Calculated properties

| Formula | Symmetry | Functional | Result |
|---|---|---|---|
| Ag1 Cu1 O4 Y2 | #187 | r²SCAN | first-neighbor distance r(Cu–O) 1.81 Å; first-neighbor distance r(Ag–O) 2.06 Å; first-neighbor distance r(Y–O) 2.28 Å |
| Al1 Co2 Tb2 | #71 | r²SCAN | first-neighbor distance r(Co–Co) 2.27 Å; first-neighbor distance r(Co–Al) 2.57 Å; first-neighbor distance r(Tb–Co) 2.93 Å |
| Cu1 O6 Ta2 | #44 | r²SCAN+U | first-neighbor distance r(Ta–O) 1.92 Å; first-neighbor distance r(Cu–O) 2.00 Å |
| Ir1 Li2 Mn1 O6 | #5 | r²SCAN+U | first-neighbor distance r(Mn–O) 1.89 Å; first-neighbor distance r(Ir–O) 1.92 Å; first-neighbor distance r(Li–O) 2.04 Å |
| P1 V2 | #189 | r²SCAN | first-neighbor distance r(V–P) 2.29 Å |
| Mo1 Ta3 W1 | #2 | r²SCAN | first-neighbor distance r(W–Mo) 2.75 Å; first-neighbor distance r(W–W) 2.75 Å; first-neighbor distance r(Ta–Mo) 2.76 Å |
| Cl1 H1 Hg1 O4 | #57 | r²SCAN+rVV10 | first-neighbor distance r(H–O) 0.99 Å; first-neighbor distance r(Cl–O) 1.49 Å; first-neighbor distance r(Hg–O) 2.06 Å |
| In4 Pd2 Zn1 | #166 | r²SCAN | first-neighbor distance r(Pd–Zn) 2.56 Å; first-neighbor distance r(Pd–In) 2.74 Å |
| Ge1 Hg1 Mg2 | #225 | r²SCAN | first-neighbor distance r(Mg–Ge) 2.96 Å; first-neighbor distance r(Mg–Hg) 2.96 Å |
| Br6 Cd1 Pu1 Rb1 | #163 | r²SCAN+U | first-neighbor distance r(Cd–Br) 2.80 Å; first-neighbor distance r(Pu–Br) 2.89 Å; first-neighbor distance r(Rb–Br) 3.45 Å |
| Ga1 In3 La2 | #69 | r²SCAN | first-neighbor distance r(In–Ga) 2.61 Å; first-neighbor distance r(La–In) 3.49 Å |
| TlPuSn2Cl8 | P-1 | r²SCAN+rVV10 | first-neighbor distance r(Sn–Cl) 2.52 Å; first-neighbor distance r(Pu–Cl) 2.72 Å; first-neighbor distance r(Tl–Cl) 3.12 Å |
| ScAgZnAl | F-43m | r²SCAN | first-neighbor distance r(Ag–Al) 2.80 Å; first-neighbor distance r(Sc–Zn) 2.80 Å |
| Cu1 Ni6 Pt12 | #148 | r²SCAN | first-neighbor distance r(Ni–Pt) 2.62 Å; first-neighbor distance r(Pt–Cu) 2.72 Å |
| W3B | Cmcm | r²SCAN | first-neighbor distance r(W–B) 2.30 Å |
| Al1 Cu1 Ta1 | #38 | r²SCAN | first-neighbor distance r(Cu–Cu) 2.38 Å; first-neighbor distance r(Cu–Al) 2.42 Å; first-neighbor distance r(Ta–Cu) 2.85 Å; first-neighbor distance r(Ta–Al) 2.86 Å |
| C16H30N2NiO10 | P-1 | r²SCAN+rVV10 | first-neighbor distance r(H–O) 0.98 Å; first-neighbor distance r(H–C) 1.09 Å; first-neighbor distance r(C–O) 1.25 Å; first-neighbor distance r(N–C) 1.48 Å; first-neighbor distance r(Ni–O) 2.06 Å |
| Cu2 Ge1 Se4 Sr1 | #23 | r²SCAN | first-neighbor distance r(Cu–Se) 2.32 Å; first-neighbor distance r(Ge–Se) 2.38 Å; first-neighbor distance r(Sr–Se) 3.28 Å |
| P1 Rh1 Te1 | #198 | r²SCAN | first-neighbor distance r(Rh–P) 2.43 Å; first-neighbor distance r(P–Te) 2.51 Å |
| Cu1 S4 Ta2 | #156 | r²SCAN+rVV10 | first-neighbor distance r(Cu–S) 2.18 Å; first-neighbor distance r(Ta–S) 2.45 Å |
| TiNb4In | Cmmm | r²SCAN | first-neighbor distance r(Nb–Nb) 2.82 Å; first-neighbor distance r(Ti–Nb) 2.82 Å; first-neighbor distance r(Ti–In) 2.87 Å |
| Sc3MgAu4 | R-3m | r²SCAN | first-neighbor distance r(Sc–Au) 2.85 Å; first-neighbor distance r(Mg–Au) 2.93 Å |
| Pd6 Sn1 Sr2 | #12 | r²SCAN | first-neighbor distance r(Pd–Sn) 2.63 Å; first-neighbor distance r(Sr–Pd) 3.05 Å |
| B4 Nb1 Ta1 W2 | #25 | r²SCAN | first-neighbor distance r(B–B) 1.87 Å; first-neighbor distance r(W–B) 2.35 Å; first-neighbor distance r(Ta–B) 2.36 Å; first-neighbor distance r(Nb–B) 2.37 Å |
| Ga3 La1 Sc2 | #123 | r²SCAN | first-neighbor distance r(Sc–Ga) 2.89 Å; first-neighbor distance r(La–Ga) 3.25 Å |
| Ga2 Hf2 Pt1 | #127 | r²SCAN | first-neighbor distance r(Ga–Ga) 2.46 Å; first-neighbor distance r(Pt–Ga) 2.51 Å; first-neighbor distance r(Hf–Ga) 2.73 Å |
| Ta4WS8 | P63/mmc | r²SCAN | first-neighbor distance r(Ta–S) 2.44 Å; first-neighbor distance r(W–S) 2.45 Å |
| Au2 Ca2 Sn1 | #127 | r²SCAN | first-neighbor distance r(Au–Au) 2.80 Å; first-neighbor distance r(Ca–Au) 2.96 Å; first-neighbor distance r(Au–Sn) 3.10 Å |
| Pt1 Rh4 | #71 | r²SCAN | first-neighbor distance r(Rh–Rh) 2.66 Å; first-neighbor distance r(Pt–Pt) 2.71 Å |
| Cu1 K2 Sb1 | #63 | r²SCAN+rVV10 | first-neighbor distance r(Cu–Sb) 2.49 Å; first-neighbor distance r(K–K) 3.51 Å |
| Br1 Co1 I3 K2 | #11 | r²SCAN+U+rVV10 | first-neighbor distance r(Co–Br) 2.40 Å; first-neighbor distance r(Co–I) 2.60 Å; first-neighbor distance r(K–Br) 3.28 Å |
| Cu1 Ga1 Rh2 Sc4 | #166 | r²SCAN | first-neighbor distance r(Sc–Cu) 2.76 Å; first-neighbor distance r(Sc–Rh) 2.78 Å; first-neighbor distance r(Sc–Ga) 2.84 Å |